Calculated properties

With optB88-vdW//rev-vdW-DF2, we obtain for SiCl3CH3 on Si-terminated TaSi2(10-12) (remark: the same calculation in rev-vdW-DF2 missed its lab check on binding energies) a G_ads (harmonic), 10 Pa, 200 °C of 0.67 eV, a G_ads (harmonic), 10 Pa, 300 °C of 0.91 eV and a G_ads (harmonic), 10 Pa, 400 °C of 1.14 eV. With ωB97M-V/SMD//B3LYP-D4 with no outer waters, we obtain for [Bi(OH)2(H2O)4]+ in water (roughly octahedral, singlet) an ε_HOMO of -10.473 eV, a LUMO level (possibly a diffuse orbital) of 0.639 eV, a continuum solvation energy of -343.4 kJ/mol and a dipole moment about the center of mass of 7.14 D.